## Al2Cu5Pd (space group Pbam)
r2SCAN results
colour CIELAB (a*): 8

## AmOCl (space group P4/nmm)
r2SCAN results
colour CIELAB (C*): 4

## LaCu3 (space group Pnma)
r2SCAN results
colour CIELAB (C*): 9

## Rh2Pu (space group Fd-3m)
r2SCAN results
colour CIELAB (L*): 83
colour CIELAB (a*): 1
colour CIELAB (b*): 5
colour CIELAB (C*): 5

## Hg3Dy (space group P6_3/mmc)
r2SCAN results
colour CIELAB (a*): 4
colour CIELAB (C*): 7

## HfSc2N2 (space group R-3m)
r2SCAN results
colour CIELAB (L*): 76
colour CIELAB (a*): 3
colour CIELAB (b*): 7
colour CIELAB (C*): 7

## Sn2CdCe (space group P4/mmm)
r2SCAN results
colour CIELAB (a*): -2